{"formula": "BiSbSe3", "case": "sheet, +1.2% biaxial strain in its plane", "xc": "PBE0@PBE", "calculated band-gap energy [eV]": 1.51}
{"formula": "Hf4Ti3N7", "sg": "C2/m", "case": "+1% uniaxial strain parallel to [010]", "xc": "r²SCAN", "calculated band-gap energy [eV]": 0.00}
{"formula": "Cd2ZnCl6", "sg": "P-3m1", "case": "+3% uniaxial strain parallel to [11-20]", "xc": "GLLB-SC", "calculated band-gap energy [eV]": 6.02}
{"formula": "ordered CsAuI1.5Cl1.5", "sg": "Fmm2", "xc": "LDA", "calculated band-gap energy [eV]": 0.98}